Calculated properties

Formula & Space group & Theory & Result \\
\hline
1T-platinum diselenide & - & r2SCAN+rVV10 & permittivity at 633 nm (ε1) 7.7; permittivity at 633 nm (ε2) 20 \\
Cr$_{2}$Pt$_{6}$B & Fm$\bar{3}$m & r2SCAN & shear modulus 51.4 GPa; Young's modulus 143 GPa; Poisson ratio 0.39; density 16.4 g/cm³; hydrostatic bulk modulus 221 GPa; universal anisotropy index 0.00 \\
Na2CeF6 & P321 & r2SCAN & nearest neighbours (Ce–F) 2.20 Å; nearest neighbours (Na–F) 2.26 Å \\
LaPd$_{2}$Al$_{2}$ & I4/mmm & r2SCAN & states at the Fermi level 0.69 per eV per atom \\